Computed values

1. adsorbed atomic F on Al-terminated Al3Ta(110) precovered with 8.6 × 10¹⁴ C atoms/cm², cell cross-section 1.4 nm^2: rev-vdW-DF2 (remark: the surface itself rearranges; the layer rearranges into a lower form than its reference; an adsorbed state may be short-lived; the layer has a lower arrangement that the search missed; may include a further rebuilding of the surface) work-function difference between the surface with and without the adsorbate -0.11 eV, maximum harmonic vibrational wavenumber of the adsorbate 384 1/cm
2. TiI4 adsorbed on the Al-terminated Al3Ti(110) surface pre-covered by 17.9 Ti nm⁻², cell cross-section 1.4 nm^2: rev-vdW-DF2 (remark: the program warned about an electronic state; it may split as it lands) work-function difference between the surface with and without the adsorbate 0.13 eV, maximum harmonic vibrational wavenumber of the adsorbate 186 1/cm
3. Al(C2H5)3 adsorbed on Al-terminated γ-TiAl(110) precovered with 17.5 F per nm², 1.37 nm² cell: rev-vdW-DF2 (remark: the surface itself rearranges; the layer has a lower arrangement that the search missed; the search may have missed a lower arrangement of the layer; may include a further rebuilding of the surface) work-function difference between the surface with and without the adsorbate 0.38 eV, maximum harmonic vibrational wavenumber of the adsorbate 2978 1/cm
4. Ta(NtBu)(NEt2)3 adsorbed on bare Al(111), associative (non-dissociative) adsorption at 0.69 nm⁻²: r2SCAN+rVV10 (remark: partly dissociated, with a bond stretched by over 18%) ΔΦ_ads -1.15 eV